Simulation summary

r2SCAN+rVV10 gives the etch step (*O)SiF2(CH3) + HF(g) + NH3(g) → *OH + NH3(g) + SiF3(CH3)(g) (HF breaking the last Si-O back bond, with NH3 as the proton's relay) on α-cristobalite SiO2(101) with 4.9 single silanols per nm² (1.63 nm² cell) (remark: a proton is already shared or passed in the adsorbed state) a ΔZPE for co-adsorption of both molecules prior to reaction of 0.22 eV.